compound, space group, functional, result
Ti2RhIr, Cmmm, r²SCAN, elastic tensor component C44 66.6 GPa; elastic tensor component C55 58.5 GPa; elastic tensor component C66 68.0 GPa
Na2TlAgBr6, R3, r²SCAN+rVV10, in-plane electron effective mass m*ab 0.56 m0; electron effective mass along c 0.42 m0
YRhSn, Pnma, r²SCAN, n(Sn 5p) per atom summed over filled states 2.8; DOS-weighted average of E − EF over occupied Sn 5p states -3.02 eV
C14H10O6S, P21/m, r²SCAN+rVV10, n-type DOS effective mass 2.0 m0; effective density of states in the conduction band at room temperature 7.3e+19 cm^-3; energy of the next conduction band above the lowest one 0.12 eV; mh* 1.8 m0; hole density-of-states effective mass 2.5 m0; effective DOS Nv (T = 300 K) 1e+20 cm^-3
Sc5Pd2As, I4/mcm, r²SCAN, Vzz(As) 4.89 ×10²¹ V/m²; arsenic electric field gradient (EFG) asymmetry parameter 0.00; abs(CQ) for As 36.8 MHz; maximum arsenic nuclear quadrupole resonance (NQR) frequency 18.4 MHz
RaCaOsO6, P312, r²SCAN, mh* (ab plane) 2.0 m0; c-axis hole effective mass 2.0 m0
Y2GeSi, Amm2, r²SCAN, modulus of rigidity (G) 65.9 GPa; Young's modulus 159 GPa; Poisson's coefficient ν 0.20; crystal density 5.21 g/cm3; bulk modulus −V(∂P/∂V) 89.2 GPa; universal elastic anisotropy index 0.49
BaAs3, P21/c, r²SCAN+rVV10, calculated energy band gap 1.2 eV
LaEuGe2O7, C2, r²SCAN, Ge–O nearest-neighbor distance 1.74 angstrom; Eu–O nearest-neighbor distance 2.30 angstrom; La–O nearest-neighbor distance 2.38 angstrom
Mg3Ag7Ga2, I4/mmm, r²SCAN, color coordinate L* 83; color coordinate a* 2; b* value -1; colour coordinate C* (CIELAB) 2
AgGaGe2Se6, Cc, r²SCAN+rVV10, mean net atomic charge of Ag from Bader analysis 0.39 e; mean net atomic charge of Ga from Bader analysis 1.07 e; mean net atomic charge of Ge from Bader analysis 1.01 e; mean net atomic charge of Se from Bader analysis -0.58 e
HfNb5Mo6, Immm, r²SCAN, density of states at the Fermi level 0.71 per eV per atom